Computed values

With r2SCAN meta-GGA, we obtain for L12 Pd3Sn (Pm-3m) a lattice parameter a of 4.002 Å. Measurements on it find a = 3.978 Å (ordered Cu3Au type).